r²SCAN run on LiMgPdSb (F-43m) finished: mean Bader basin volume (Li) = 3.5 Å³, mean Bader basin volume (Mg) = 6.5 Å³, mean Bader basin volume (Pd) = 26.4 Å³, mean Bader basin volume (Sb) = 32.3 Å³
r²SCAN+rVV10 run on C13H12N2O3 (P-1) finished: mean Bader basin volume (C) = 9.4 Å³, mean Bader basin volume (H) = 5.9 Å³, mean Bader basin volume (O) = 14.6 Å³, mean Bader basin volume (N) = 14.8 Å³
r²SCAN+rVV10 run on Fr4HgBi2 (R-3m) finished: mean Bader basin volume (Fr) = 52.5 Å³, mean Bader basin volume (Hg) = 40.8 Å³, mean Bader basin volume (Bi) = 66.0 Å³
r²SCAN run on BaZn11 (I41/amd) finished: mean Bader basin volume (Ba) = 24.3 Å³, mean Bader basin volume (Zn) = 15.8 Å³